Compound	System	Functional	Remark	Result
the reaction Al(CH3)3Br* → Al(CH3)2Br* + CH3* on Mo(321)	-	RPBE//rev-vdW-DF2	the saddle is mainly another motion than the bond's breaking	barrier height from the adsorbed reactant to the transition state 0.22 eV
reaction Mo(N(CH3)2)2* → Mo(CH3NCH2)(N(CH3)2)* + H* on Si-terminated hexagonal MoSi2(10-11)	-	optB88-vdW//rev-vdW-DF2	the same calculation in rev-vdW-DF2 missed its lab check; the barrier may be too low, as DFT didn't follow the whole path	barrier height from the adsorbed reactant to the transition state 0.99 eV
dissociation of adsorbed Mo(OH) into adsorbed MoO and H on Mo/N-terminated β-Mo$_{2}$N(001)	-	r2SCAN+rVV10//rev-vdW-DF2	the same calculation in rev-vdW-DF2 missed its lab check	barrier height from the adsorbed reactant to the transition state 1.14 eV
the reaction CH3C(C)CC(CH3)CO* → CH3C(C)CCCH3* + CO* on Ru(10-11)	-	optB88-vdW//rev-vdW-DF2	the same calculation in rev-vdW-DF2 missed its lab check	barrier height from the adsorbed reactant to the transition state 1.04 eV
the reaction TiI4* → TiI3* + I* on Si-terminated C54-TiSi2(111) precovered with 8.8 Si per nm²	1.36 nm² cell	optB88-vdW//rev-vdW-DF2	the same calculation in rev-vdW-DF2 missed its lab check on clean surfaces' barriers	barrier height from the adsorbed reactant to the transition state 0.22 eV; transition-state energy referenced to the vapor-phase reactant -0.82 eV
dissociation of adsorbed OOH into adsorbed O$_{2}$ and H on Rh(111)	-	optB88-vdW//rev-vdW-DF2	the same calculation in rev-vdW-DF2 missed its lab check; a bond is so stretched that an adsorbate may be little more than its pieces; the barrier may be far too high, as the path may not begin at the reactant's lowest pose; only an estimate, as no saddle converged	barrier height from the adsorbed reactant to the transition state 0.45 eV
breakdown of CH$_{2}$C(O)CC(CH)O already adsorbed on iridium (211) into CH$_{2}$C(O)CCO* and CH*	-	RPBE//rev-vdW-DF2	-	barrier height from the adsorbed reactant to the transition state 1.31 eV
breakdown of C$_{2}$H$_{5}$ already adsorbed on Al/Ni-terminated NiAl(110) into CH$_{3}$* and CH$_{2}$*	-	rev-vdW-DF2	this method missed its lab check	barrier height from the adsorbed reactant to the transition state 1.40 eV
*TaBr$_{2}$ → *TaBr + *Br on Al$_{3}$Ta(110) (Al-terminated)	-	optB88-vdW//rev-vdW-DF2	the same calculation in rev-vdW-DF2 missed its lab check	barrier height from the adsorbed reactant to the transition state 0.62 eV
breakdown of CH$_{3}$CH already adsorbed on copper (111) into CH$_{3}$* and CH*	-	optB88-vdW//rev-vdW-DF2	the same calculation in rev-vdW-DF2 missed its lab check	barrier height from the adsorbed reactant to the transition state 1.32 eV
the reaction SiCl2N(C(CH3)(NCH3))(CH3)* → SiClN(C(CH3)(NCH3))(CH3)* + Cl* on Co/Si-terminated CoSi(100)	-	RPBE//rev-vdW-DF2	-	barrier height from the adsorbed reactant to the transition state 0.79 eV
AlHI$_{2}$* ⟶ AlI$_{2}$* + H* at the Al-terminated (110) facet of γ-phase TiAl	-	rev-vdW-DF2	this method missed its lab check	barrier height from the adsorbed reactant to the transition state 0.13 eV; transition-state energy referenced to the vapor-phase reactant -2.15 eV
the reaction SiIN(C(CH3)(NCH3))(CH3)* → SiN(C(CH3)(NCH3))(CH3)* + I* on Si-terminated IrSi(011) (axes b < a < c)	-	r2SCAN+rVV10//rev-vdW-DF2	the same calculation in rev-vdW-DF2 missed its lab check	barrier height from the adsorbed reactant to the transition state 0.54 eV
breakdown of CoH(PF$_{2}$)(PF$_{3}$) already adsorbed on Al/Co-terminated CoAl(110) into CoH(PF$_{2}$)* and PF$_{3}$*	-	optB88-vdW//rev-vdW-DF2	the same calculation in rev-vdW-DF2 missed its lab check; an earlier saddle may be higher	barrier height from the adsorbed reactant to the transition state 0.72 eV